First-principles data

formula & symmetry & case & theory & result \\
\hline
Ni$_5$Ge & Cmmm, No. 65 & (010) face, 5.2 Å thick layer & DFT (PBEsol) & DOS near E$_F$ (about ±0.2 eV) 1.235 states/eV per atom; spin polarization ratio near the Fermi energy -41.13 %; max. atomic spin moment m$_s$ 0.377 μB \\
Y$_6$Ru$_5$Ag & - & (001)-oriented film, ~7 Å thick ({110} of the parent cubic lattice), outermost Ru replaced by Os & HISS & DOS near E$_F$ (about ±0.2 eV) 0.628 states/eV per atom \\